First-principles data

When a Si dangling bond back-bonded to three C atoms near the interface of SiO2 on the polar (0001) and (000-1) faces of 4H-SiC (0.8 Å into the 4H-SiC from interface 1, the Si face, (0001), of 4H-SiC against SiO2, total charge 0, reaction: Si-H → bare Si + H in a nearby bond) is calculated with RPBE (remark: one path at one site in one model; the bonds that change differ from those named; the reactants have a lower arrangement; the same calculation in HSE06 missed its lab check), the energy of the initial state relative to the neutral passivated site alone is 0.04 eV. We ran PBE0-D3(BJ) on r2SCAN+rVV10 geometries on the reaction Si-O + H2O → Si-OH + H-O of one molecule with one Si-O bond in a-MgSiO3 (at a single typical bond 1.61 Å long, where the attacked silicon has 4 Si–O bonds and the leaving oxygen has 1 O–Si and 3 O–Mg bonds, the reacting one at 82°, 99° and 113° to the others) (remark: a learned potential made the glass) and found that its calculated gap of the cell at Γ (before the molecule comes) is 6.20 eV and its calculated gap of the cell at Γ (with the molecule beside it, before it reacts) is 6.29 eV. When oxygen vacancy defect in an amorphous SiO2 capacitor with top and bottom Pt(111) electrodes (mixed Pt/Si site (2 Pt, 1 Si), 1.5 Å from the electrode's outermost plane at interface 1, 9.9×10¹³ cm⁻²) is calculated with r2SCAN meta-GGA (remark: one site in one model), the number of Bader electrons that the electrode gains from the defect is 1.07 and the shortest distance across the vacancy, Si-Pt is 2.33 Å. When α-PbO2-type TiO2 with 1 Si substituted for Ti per 8 formula units (no external stress) is calculated with DFT-LDA (remark: the same calculation in r2SCAN+rVV10 missed its lab check; these methods wrongly put other TiO2 phases below rutile; the α-PbO2-type cell's phonons weren't tested), the energy relative to the rutile phase is -33.7 meV per formula unit.